Calculated properties

Task: estimate the hybrid DFT (HSE06) result for RbO<sub>3</sub>Br in R3m (constrained to the CsO<sub>3</sub>Br lattice).
Answer: calculated band gap 5.46 eV

Task: estimate the HSE06@PBE result for InOF in Fddd (+4.5% shear strain between [100] and [010]).
Answer: calculated smallest direct gap 2.984 eV

Task: estimate the DFT (LDA) result for BaNi2As2 in C2/m.
Answer: volume 18.7 Å³/atom

Task: estimate the optB88-vdW result for RuCuAl<sub>4</sub> in Cmmm ((100)-plane biaxial strain: -1.5%).
Answer: density of states within about 0.2 eV of the Fermi level 0.374 states/eV per atom, energy relative to the unstrained cell 4.589 meV/atom and mean in-plane stress, positive in tension -3.513 GPa

Task: estimate the DFT (PBEsol) result for ordered YSc<sub>0.5</sub>Ga<sub>0.5</sub>N<sub>2</sub> in P2/m.
Answer: bulk modulus 178 GPa

Q: What does PBE+D3 give for ZnGa<sub>2</sub>Te<sub>4</sub> in Fmm2?
A: The energy relative to the I-4 order is 9.079 meV/atom.

Q: What does DFT (PBE) give for Ru2PdNiSi4 in Pm?
A: The density of states within about 0.2 eV of the Fermi level is 0.326 states/eV per atom.

Task: estimate the DFT (PBEsol) result for α-cristobalite-like CO<sub>2</sub> ((001) biaxial strain, ε<sub>∥</sub> = -3.6%, ε<sub>⊥</sub> = 0).
Answer: mean distance to the nearest neighbour 1.373 Å, shortest distance from O to its first shell of neighbours 1.373 Å and longest distance from O to its first shell of neighbours 1.393 Å

Q: What does DFT (r2SCAN) give for Rh?
A: The density of states within about 0.2 eV of the Fermi level is 1.294 states/eV per atom and the mean Fermi velocity is 6.182 10⁵ m/s.

Task: estimate the RPBE result for zinc-blende AlN (-1% [001] uniaxial strain).
Answer: energy relative to the unstrained cell 0.588 meV/atom and uniaxial stress, positive in tension -1.754 GPa

Q: What does DFT (PBE) give for ordered Ta<sub>0.5</sub>Nb<sub>0.5</sub>Co<sub>3</sub> in P4/mmm ((100)-plane biaxial strain: +1.2%)?
A: The lattice constant c is 7.350 Å, the density is 10.74 g/cm³, the mean distance to the nearest neighbour is 2.568 Å, the shortest distance from Ta to its first shell of neighbours is 2.569 Å, the longest distance from Ta to its first shell of neighbours is 2.599 Å and the strain normal to the (100) plane is -1.124 %.

Q: What does DFT (r2SCAN) give for WCr<sub>2</sub>B<sub>3</sub> in Amm2 (remark: doubtful: it includes the strain energy of another functional's geometry)?
A: The formation energy is -0.37 eV/atom.

Q: What does DFT (r2SCAN) give for La<sub>3</sub>Pt<sub>3</sub>As<sub>4</sub> in I-43d?
A: The density is 9.563 g/cm³, the mean distance to the nearest neighbour is 2.772 Å, the lattice constant a is 9.669 Å and the mean distance from the As site to its 3 nearest neighbours is 2.691 Å.

Task: estimate the DFT (LDA) result for WN in P6<sub>3</sub>mc.
Answer: density of states within about 0.2 eV of the Fermi level 0.696 states/eV per atom and mean Fermi velocity 3.899 10⁵ m/s

Task: estimate the vdW-DF-cx result for α-Ga<sub>2</sub>O<sub>3</sub> in R-3c.
Answer: hole mass (harmonic mean over directions) 1.374 m_e

Q: What does DFT (PBEsol) give for FeCoSi<sub>4</sub> in R-3m (-2.4% [1-100] uniaxial strain)?
A: The lattice constant a is 3.720 Å, the lattice constant c is 18.69 Å, the density is 4.971 g/cm³, the mean distance to the nearest neighbour is 2.302 Å, the shortest distance from Fe to its first shell of neighbours is 2.306 Å and the longest distance from Fe to its first shell of neighbours is 2.321 Å.